{"formula": "Al5GaP6", "sg": "#157", "xc": "PBEsol+D3", "calculated widest DOS gap near the Fermi level E_F [eV]": 1.653, "calculated energy gap between occupied and unoccupied states [eV]": 1.653}
{"formula": "SnCd2SiO6", "sg": "#146", "case": "aluminum replacing tin (Al_Sn), 1/4 substitution", "xc": "DFT-LDA", "calculated widest DOS gap near the Fermi level E_F [eV]": 1.722, "calculated energy gap between occupied and unoccupied states [eV]": 0.000}